Computed values

With PBEsol, we obtain for CuAl₂AsSe₂ (space group I-4m2, #119) a bulk modulus of 73 GPa. With PBEsol+D3(BJ), we obtain for MgCd₃S₄ (space group P3m1, #156) (-1.5% uniaxial strain along [0001]) a volume of 23.7 Å³ per atom.